DFT results

| crystal | symmetry | case | experiment | functional | remark | result |
|---|---|---|---|---|---|---|
| AlVO4 | Fd-3m | - | - | PBEsol | - | m_h* (harmonic average over directions) 1.398 m0 |
| Y3FeAg | P21/m | (010) surface, 5.7 Å film | - | vdW-DF2 | - | WF 2.4 eV |
| VWN2 | P3m1 | Ti substituting for V (site 3 of 3), 1 in 12 | - | PBEsol | - | near-Fermi-level density of states (DOS, window half-width ≈ 0.4 eV) 0.393 states/eV per atom |
| ordered Cs0.5Rb0.5Hg | P-1 | - | - | HSE12s+SOC | doubtful: it includes the strain energy of another functional's geometry | excess enthalpy over a mechanical mixture of P-1 CsHg and P-1 RbHg 4.561 meV atom⁻¹ |
| hexagonal SnFe3 | - | W_Fe center, 1 out of 18 | - | PBEsol | - | near-Fermi-level density of states (DOS, window half-width ≈ 0.4 eV) 0.783 states/eV per atom; spin polarization ratio near the Fermi energy -21.41 %; total spin moment per cell 37.53 Bohr magnetons; max. atomic spin moment m_s 2.352 Bohr magnetons |
| BaIrP | Cmce | (001) surface, 15.4 Å film | - | r2SCAN | - | surface energy 1.4 J/m2 |
| Ti3TaC4 | Cmmm | - | - | r2SCAN | - | near-Fermi-level density of states (DOS, window half-width ≈ 0.4 eV) 0.220 states/eV per atom |
| CdAg2SiSe2Te2 | C2 | - | - | PBEsol | - | ΔE_f -0.2 eV/atom |
| SnSb4Te7 | P-3m1 | Ge_Sb center (site 1 of 2), 1 out of 12 | - | HSE06 | - | theoretical maximum gap around the Fermi energy 0.331 eV; theoretical E_LUMO − E_HOMO 0.000 eV |
| ordered WSe1.5Te0.5 | Pm | ultrathin sheet, 1 monolayer | - | HSE06+D3(BJ) | doubtful | ionisation energy 5.4 eV |
| In6N2PAs3 | P1 | neutral P-on-N antisite (site 2 of 2), 24-atom cell, from the pure elements | - | HSE06 | doubtful: it includes the strain energy of another functional's geometry | formation energy E_f -1.6 eV |
| WTi (110) | Cmme | 5.1 Å thick film | - | BEEF-vdW | - | WF 4.0 eV |
| PtZrSSe3 | - | Y_Zr center in a sheet, 1 out of 6 | - | HSE06 | - | theoretical maximum gap around the Fermi energy 1.199 eV; theoretical E_LUMO − E_HOMO 0.000 eV |
| Zr2Ti3Si4 | P21/c | Ge substituting for Si (next to 1 Si, 5 Ti and 3 Zr), 1 in 16 | - | vdW-DF-C09 | - | near-Fermi-level density of states (DOS, window half-width ≈ 0.4 eV) 0.624 states/eV per atom |
| TlHgRbCl6 (11-20) | P312 | 3.4 Å thick film | - | r2SCAN | - | theoretical lowest direct bandgap 3.193 eV |
| KScSe2 | P-3m1 | - | - | WC | - | theoretical lowest direct bandgap 1.743 eV |
| InZnCaBa (110) | F-43m | 11.1 Å thick film | - | BEEF-vdW | - | WF 3.0 eV |
| Pd4Pt2Y2B | I4/mmm | neutral Vac_B center, 36-site supercell | - | r2SCAN+rVV10 | - | near-Fermi-level density of states (DOS, window half-width ≈ 0.4 eV) 0.224 states/eV per atom |
| TiZnN2 | Pna2_1 | In_Ti center, 1 out of 8 | - | HSE06 | doubtful: it includes the strain energy of another functional's geometry | substitutional energy 6.4 eV |
| ZnPt2ScSr (100) | I-4m2 | 6.3 Å thick film | - | r2SCAN | - | average distance from each atom to its closest neighbor 2.700 Å; height difference between the highest and lowest nuclei in the film 4.155 Å; minimum atomic pair distance r_min 2.545 Å |
| Fe3Sr2O3Se2 | Pbam | As_Se center, 1 out of 8 | - | r2SCAN+rVV10 | - | near-Fermi-level density of states (DOS, window half-width ≈ 0.4 eV) 0.231 states/eV per atom; spin polarization ratio near the Fermi energy -75.41 %; total spin moment per cell 48.98 Bohr magnetons; max. atomic spin moment m_s 3.546 Bohr magnetons |
| L12 FePd3 | Pm-3m | Mo substituting for Fe, 1 in 8 | - | PBEsol | - | substitutional energy 0.1 eV |
| PtHfSe3Te | C2/m | ultrathin sheet, N = 2 layers | - | r2SCAN+D3(BJ) | - | WF 4.8 eV |
| SnO2 | P63/mmc | - | SnO2 (P42/mnm): electron mass = 0.3 m_e (density-of-states) | EV93 | - | m_e* 0.28 m0 |